crystal	space group	theory	result
Cd3HgO4	Pmmm	r2SCAN+D3(BJ)	density 9.341 g/cm³; average nearest-neighbor distance 2.349 Å; unit-cell edge length a 3.361 Å; lattice parameter b 4.725 Å; lattice parameter c 6.738 Å; mean interatomic distance between mercury and its 2 nearest neighbouring atoms 2.362 Å
Hf₂NbZr₃GeSi₂	Amm2	r²SCAN	density 8.221 g/cm³; average nearest-neighbor distance 2.749 Å; unit-cell edge length a 3.719 Å; lattice parameter b 12.70 Å; lattice parameter c 7.290 Å; mean interatomic distance between hafnium and its 11 nearest neighbouring atoms 3.051 Å
ordered Nb₂Te₂.₅S₀.₅	Cm	PBEsol	density 7.213 g/cm³; average nearest-neighbor distance 2.662 Å; unit-cell edge length a 15.28 Å; lattice parameter b 3.518 Å; lattice parameter c 10.31 Å; angle between the a and c axes of the conventional cell 120.1 °
SnGe₂SiSe₇S	P1	HSE06	density 4.205 g/cm³; average nearest-neighbor distance 2.310 Å; unit-cell edge length a 5.995 Å; lattice parameter b 6.026 Å; lattice parameter c 9.586 Å; mean interatomic distance between selenium and its 2 nearest neighbouring atoms 2.388 Å